Simulation summary

| formula | symmetry | case | method | remark | nearest-neighbour distance dNN of Ag (neighbour: F), charge -1 [Å] | Ag dopant offset from the lattice site at q = -1 [Å] | nearest-neighbour distance dNN of Ag (neighbour: F), charge -4 [Å] | Ag dopant offset from the lattice site at q = -4 [Å] |
|---|---|---|---|---|---|---|---|---|
| orthorhombic YF3 | #62 | Ag on the Y site (Ag_Y) | r2SCAN | this charge state isn't settled | 2.14 | 0.47 | 2.38 | 1.02 |